Crystal; Space group; Functional; Drude plasma energy ħΩ_p [eV]; RMS Fermi velocity [×10⁵ m/s]; Product of resistivity and mean free path [×10⁻¹⁶ Ω m²]; Minimum plasma energy ħω_p [eV]; Maximum Drude plasma frequency [eV]; ρ × λ (best axis) [×10⁻¹⁶ Ω m²]
FeAs; P6₃/mmc; r2SCAN; 2.31; 2.48; 25.9; 2.05; 2.42; 24.4
Y6CTe3Se2; C2/m; r2SCAN+rVV10; 3.17; 4.87; 24.6; 2.34; 3.54; 20.0
DyRhIn; P-62m; r2SCAN; 3.42; 4.05; 18.3; 2.91; 4.25; 12.0
Sr₅Ga₂As; I4/mcm; r2SCAN; 1.83; 3.22; 53.4; 1.39; 2.02; 44.0
SrMg₃Ag₂; C2/m; r2SCAN; 4.63; 6.86; 17.0; 3.64; 5.51; 12.5
La2IrGe3; Pmm2; r2SCAN; 2.49; 3.24; 28.1; 1.86; 3.02; 20.8
La₄Ga₃; R3̄; r2SCAN; 1.93; 2.01; 28.9; 1.90; 2.00; 26.9
CaMg6Ga; Amm2; r2SCAN; 4.69; 6.98; 16.5; 4.08; 5.39; 13.5